Ba3Pt8Cu [R3m]
functional: r2SCAN meta-GGA
field gradient Vzz (Cu): -1.35 ×10²¹ V/m²
field gradient's asymmetry (Cu): 0.00
quadrupole coupling size (Cu): 7.19 MHz
highest NQR line (Cu): 3.59 MHz

Ti6Be23 [Fm-3m, No. 225]
functional: r2SCAN meta-GGA
electrons per atom (filled shells, Ti 3d): 2.8
band centre from the Fermi level (filled shells, Ti 3d): -1.48 eV

CsAgMoCl6 [P312, No. 149]
functional: r²SCAN+U+rVV10
electrons per atom (filled shells, Cs 5p): 6.0
band centre from the valence band top (filled shells, Cs 5p): -7.19 eV
electrons per atom (filled shells, Ag 4d): 9.9
band centre from the valence band top (filled shells, Ag 4d): -1.68 eV
electrons per atom (filled shells, Mo 4d): 4.4
electrons per atom (filled shells, Cl 3p): 5.5

Ti3Nb2In3 [Immm]
functional: r2SCAN meta-GGA
mean Bader basin volume (Ti): 13.6 Å³
mean Bader basin volume (Nb): 19.6 Å³
mean Bader basin volume (In): 24.0 Å³

Ag2Au7Ga2 [Immm]
functional: r2SCAN meta-GGA
plasma frequency: 5.92 eV
rms Fermi velocity: 9.81 ×10⁵ m/s
resistivity times mean free path: 14.5 ×10⁻¹⁶ Ω m²
lowest plasma frequency: 5.42 eV
highest plasma frequency: 6.61 eV
resistivity times mean free path along best axis: 12.4 ×10⁻¹⁶ Ω m²

Ta5Se8 [C2/m, No. 12]
functional: r2SCAN meta-GGA
density: 9.22 g/cm³

Tl3Ce2PaS6 [C2/m, No. 12]
functional: r²SCAN+rVV10
sizes of spin moments (with spin-orbit coupling, Ce): 1.09 μB
sizes of spin moments (with spin-orbit coupling, Pa): 0.95 μB
net spin moment (with spin-orbit coupling): 3.81 μB per formula unit

Nb2FeCo3 [P63/mmc]
functional: r2SCAN meta-GGA
electrons per atom (filled shells, Nb 4d): 4.4
band centre from the Fermi level (filled shells, Nb 4d): -2.45 eV
electrons per atom (filled shells, Fe 3d): 6.7
band centre from the Fermi level (filled shells, Fe 3d): -3.15 eV
electrons per atom (filled shells, Co 3d): 7.8
band centre from the Fermi level (filled shells, Co 3d): -2.59 eV

CoRu3Al4 [I4/mmm, No. 139]
functional: r2SCAN meta-GGA
states at the Fermi level per eV per atom of its element (Co 3d): 0.84
states at the Fermi level per eV per atom of its element (Ru 4d): 1.03
states at the Fermi level per eV per atom of its element (Al 3p): 0.15

Li4Mn3Ti3Sn2O16 [Cm, No. 8]
functional: r²SCAN+U
electrons per atom (filled shells, Sn 5p): 0.9
band centre from the valence band top (filled shells, Sn 5p): -5.85 eV
electrons per atom (filled shells, O 2p): 5.1
band centre from the valence band top (filled shells, O 2p): -4.40 eV

Cs3ScS3 [C2/m, No. 12]
functional: HSE06 hybrid DFT
computed band gap: 3.57 eV

GeAs4Se8 [F-43m, No. 216]
functional: r²SCAN+rVV10
mean Bader charge (Ge): 1.01 e
mean Bader charge (As): 0.66 e
mean Bader charge (Se): -0.46 e

ScPd9Au2 [P4/mmm, No. 123]
functional: r2SCAN meta-GGA
nearest neighbours (Pd–Pd): 2.79 Å
nearest neighbours (Sc–Pd): 2.79 Å
nearest neighbours (Pd–Au): 2.80 Å

CsK(OH)I [P21/m]
functional: r²SCAN+rVV10
electron mass (at 4° from a): 0.36 m_e
electron mass (across that direction): 0.40 m_e

SrSn4Te5 [Immm, No. 71]
functional: r²SCAN+rVV10 shifted to the HSE06 gap
refractive index at long wavelengths: 5.13
electronic permittivity: 26.3
refractive index at 589 nm: 3.73
birefringence at long wavelengths: 0.786
birefringence at 589 nm: 0.816
onset of direct absorption at 1 per μm: 0.83 eV

YGe [Pnma, No. 62]
functional: r2SCAN meta-GGA
computed band gap: 0.00 eV
experiment: YGe (Cmcm): band gap = 0 eV (metallic, no gap)

PdAuO2 [P6_3/mmc, No. 194]
functional: r2SCAN meta-GGA
computed band gap: 0.00 eV

CaPaBr6 [C2/m, No. 12]
functional: r²SCAN+rVV10
electrons per atom (filled shells, Pa 6d): 2.2
electrons per atom (filled shells, Pa 5f): 1.8
band centre from the valence band top (filled shells, Pa 5f): -1.29 eV
electrons per atom (filled shells, Br 4p): 5.4
band centre from the valence band top (filled shells, Br 4p): -3.35 eV

SrAgZnGa2 [I-4m2, No. 119]
functional: r2SCAN meta-GGA
energy of formation: -0.37 eV per atom

KCaGeCl5 [C2/c, No. 15]
functional: r²SCAN+rVV10
electron mass (at 13° from c): 0.94 m_e
electron mass (at 13° from the normal to the bc plane): 3.8 m_e
electron mass (along b): 4.1 m_e

Cs2SrI2Cl2 [I4/mmm, No. 139]
functional: r²SCAN+rVV10
mean electron mass: 0.36 electron masses

Bi3Te2Se2 [C2/m, No. 12]
functional: r²SCAN+rVV10
shear modulus: 7.3 GPa
Young's modulus: 20.2 GPa
Poisson ratio: 0.38
density: 7.19 g/cm³
hydrostatic bulk modulus: 27.1 GPa
universal anisotropy index: 1.9

ordered Ba2.5Sr0.5Au2 [C2/m, No. 12]
functional: r2SCAN meta-GGA
volume: 43.2 Å³ per atom

MgZn4Ga [F-43m, No. 216]
functional: r2SCAN meta-GGA
field gradient Vzz (Mg): 0.00 ×10²¹ V/m²
field gradient Vzz (Zn): -2.60 ×10²¹ V/m²
field gradient's asymmetry (Zn): 0.00
quadrupole coupling size (Zn): 7.68 MHz
highest NQR line (Zn): 2.30 MHz
field gradient Vzz (Ga): 0.00 ×10²¹ V/m²

ZrNiP2 [P4/nmm]
functional: r2SCAN meta-GGA
colour CIELAB (L*): 79
colour CIELAB (a*): 0.00
colour CIELAB (b*): 2
colour CIELAB (C*): 2

C36H30Br2MnO2P2 [P1]
functional: r²SCAN+rVV10
net moment: 0.07 μB per atom

YRh2Al [Fm-3m, No. 225]
functional: r2SCAN meta-GGA
unscreened plasma energy of free electrons: 2.74 eV
lowest plasmon: 15.15 eV
plasmonic quality −ε1/ε2 at 633 nm: 0.50
sunlight absorbed by an opaque piece: 42 %
daylight through a 10 nm film: 42 %
mean interband ε2 from 800 to 2500 nm: 49

Li2PbUBr8 [P-1, No. 2]
functional: r²SCAN+U
volume: 33.5 Å³ per atom

LiBa3Pu2O9 [P1, No. 1]
functional: r²SCAN+U
largest spin moment within a sphere: 2.73 μB

RuSnSb6 [C2/m, No. 12]
functional: r²SCAN+rVV10
energy of formation: -0.02 eV per atom

NiAs-type CrSe
functional: r2SCAN meta-GGA
daylight through a 10 nm film: 71 %
width of hyperbolic range: 0.00 eV
mean interband ε2 from 800 to 2500 nm: 18

PrB6 [Pm-3m, No. 221]
functional: r2SCAN meta-GGA
wavelength (dip in reflectance): 600 nm
reflectance (dip in reflectance): 4 %